| formula | case | method | remark | lowest principal value of the static dielectric constant κ | intermediate principal static relative permittivity | largest principal static dielectric constant |
|---|---|---|---|---|---|---|
| TiO2:Sb (rutile, 4 Sb_Ti and 1 V_Ti in 12 formula units) | lowest arrangement found, stress-free, space group Pmm2, the ideal rutile cell's axes a ≤ b, single domain at 0 K and fixed strain | r2SCAN+rVV10 with PBEsol's Born charges and ε∞ | this method missed its lab check; the rutile cell can't hold a distortion that may lower it; a very soft mode makes the permittivity uncertain along one axis; functionals disagree over twofold along one direction; the cell is polar, so this may be a frozen ferroelectric's response; undoped rutile TiO2 comes out much too soft | 39.5 | 81.6 | 234 |